Computed values

PW6B95-D3(BJ)//ωB97X-D3(BJ) run on gaseous RhH(SH)Cl3 (remark: the singlet is spin-contaminated, so the true gap may be twice this; a species has a lower, rearranged form) finished: S–T gap (E_singlet − E_triplet) = 4.2 kJ/mol
PBE0-D3(BJ)//ωB97X-D3(BJ) run on gaseous Ru(CH3C(O)CHC(CH2)O)(acac)2, acac: acetylacetonate (remark: the singlet is spin-contaminated, so the true gap may be twice this) finished: S–T gap (E_singlet − E_triplet) = 4.4 kJ/mol
r2SCAN-D4//ωB97X-D3(BJ) run on gaseous MoH2Cl2 (remark: the singlet is spin-contaminated, so the true gap may be twice this) finished: S–T gap (E_singlet − E_triplet) = 39.8 kJ/mol
PW6B95-D3(BJ)//ωB97X-D3(BJ) run on gaseous Mo(N(CH3)2)I3 (remark: the singlet is spin-contaminated, so the true gap may be twice this) finished: S–T gap (E_singlet − E_triplet) = 26.9 kJ/mol
ωB97M-V//ωB97X-D3(BJ) run on gaseous Ni((CH3)3CNH)(acac), acac: acetylacetonate (remark: the singlet is spin-contaminated, so the true gap may be twice this) finished: S–T gap (E_singlet − E_triplet) = 30.8 kJ/mol